Computed values

* Ga2In5Al3As10 (Pm): SCAN (remark: doubtful: it includes the strain energy of another functional's geometry) In4GaAs5–Al4GaAs5 mixing energy (R3m endmembers as reference) 6.406 meV atom⁻¹
* beta-GaN, (1 1 0) surface plane, 6.4 Å slab: DFT-PBE electron affinity (EA) 4.14 eV; vs experiment: GaN (wurtzite, P63mc): electron affinity = 4.1 eV (298 K)
* hawleyite (CdS), (1 1 0) surface plane, 6.2 Å slab: DFT (r2SCAN) electron affinity (EA) 3.95 eV; vs experiment: CdS (P63mc): electron affinity = 4.5 eV (approximate value)
* GaIn5AsN5 (Cm): DFT (LDA) mean atomic volume 16.3 Å³/atom
* In2SeS (R3m), sheet, 4 layers: PBE+D3(BJ) nearest-neighbor distance averaged over all atoms 2.598 angstrom, out-of-plane distance between the outermost atoms 29.78 angstrom, average layer spacing d_avg 8.169 angstrom
* WC-type MoC, (11-20) surface plane, 7.3 Å slab: DFT-PBE work function Φ 4.25 eV; vs experiment: MoC (phase not stated): work function = 3.8 eV
* ZrSn2GeO8 (Pm): SevenNet-l3i5 (machine-learned potential) bulk modulus 185 GPa
* Ge3Si3N8 (R3), oxygen replacing nitrogen (next to 3 Si), 1 in every 16 substituted: DFT (r2SCAN) calculated largest gap near E_F 2.981 eV, calculated ε(lowest unoccupied) − ε(highest occupied) 0.000 eV
* Sn2S3Se (Pm), sheet, 4 layers: hybrid DFT (HSE06) calculated VBM–CBM gap 1.50 eV
* NbTaC2 (C2/m), (1 0 0) surface plane, 11.1 Å slab: DFT (r2SCAN) (remark: doubtful: it includes the strain energy of another functional's geometry) surface energy γ 1.55 J/m²
* chalcopyrite AlCuTe2, silicon replacing aluminum, 1 in every 8 substituted: DFT-PBEsol substitution energy 1.83 eV
* PdTiSi2 (P21/m), (0 1 0) surface plane, 5.3 Å slab: PW91 calculated VBM–CBM gap 0.00 eV
* MoWN2 (P63/mmc), (11-20) surface plane, 5.6 Å slab: DFT-PBE (remark: doubtful: it includes the strain energy of another functional's geometry) surface energy γ 2.32 J/m²
* Al4MoTi (C2/m): DFT (r2SCAN) mean atomic volume 15.3 Å³/atom
* C54-TiSi2, (0 0 1) surface plane, 4.2 Å slab: DFT-PBEsol density of electronic states g(E) within roughly 0.2 eV on either side of the Fermi level 0.749 states/eV per atom
* CdMg3O4 (C2/m): PBE0@PBE calculated VBM–CBM gap 4.37 eV
* alpha-PbO2-type SnO2, (1 0 0) surface plane, 4.8 Å slab: PBE+rVV10L (remark: doubtful: it includes the strain energy of another functional's geometry) surface energy γ 1.66 J/m²
* MoWS4 (Cm), nanosheet, thickness 1 layer: r2SCAN+D3(BJ) cleavage energy E_cl 0.45 J/m²
* HfAgRbTe3 (P21/m), (0 1 0) surface plane, 12.5 Å slab: DFT-PBEsol surface energy γ 0.34 J/m²
* Ru5NbTi4 (P4/m), (1 0 1) surface plane, 5.6 Å slab: DFT-PBEsol density of electronic states g(E) within roughly 0.2 eV on either side of the Fermi level 0.879 states/eV per atom
* MnLi2O2F (Cc), (0 1 0) surface plane, 4.4 Å slab: MS2 net magnetic moment μ 0.67 Bohr magnetons per atom
* LaSO (Cmce), (1 1 0) surface plane, 8.2 Å slab: PBE+D3(BJ) E_vac − E_VBM 3.79 eV
* Al5P2As3 (Imm2), (1 0 0) surface plane, 7.9 Å slab: PW91 electron affinity (EA) 4.29 eV
* Ga4Na (I4/mmm), neutral boron interstitial defect, 25-atom host supercell: DFT-PBEsol density of electronic states g(E) within roughly 0.4 eV on either side of the Fermi level 0.278 states/eV per atom
* CsCl-type YAg, (1 1 0) surface plane, 7.6 Å slab: MACE-MPA-0 (machine-learned potential) surface energy γ 0.93 J/m²
* KS (P-62m), Br substituting for S (site 2 of 2), 8.33% Br: DFT-PBE unit cell dimension a 8.496 angstrom, unit-cell edge length c 6.173 angstrom, avg. dopant–NN distance 3.204 angstrom, lattice volume change on a per-atom basis 2.968 %
* VTiSi2 (Cmmm): DFT-PBEsol unit cell dimension a 3.436 angstrom, length of lattice vector b 4.195 angstrom, unit-cell edge length c 7.424 angstrom, mass per unit volume 4.810 g/cm³, nearest-neighbor distance averaged over all atoms 2.504 angstrom, minimum nearest-neighbour distance 2.478 angstrom
* WSiC2 (P3m1), boron replacing carbon (next to 4 Si), 1 in every 16 substituted: DFT-PBEsol substitution energy 1.20 eV
* MoP (P-6m2), (11-20) surface plane, 9.6 Å slab: DFT (LDA) density of electronic states g(E) within roughly 0.2 eV on either side of the Fermi level 0.901 states/eV per atom
* NbTaC (P3m1): PET-OMAD-S (machine-learned potential) bulk modulus 210 GPa
* Nb2C (P-3m1), (10-10) surface, 8.1 Å film: DFT-PBE work function Φ 3.28 eV
* SnNbS4 (P2/m), nanosheet, thickness 1 layer: DFT (LDA) work function Φ 5.93 eV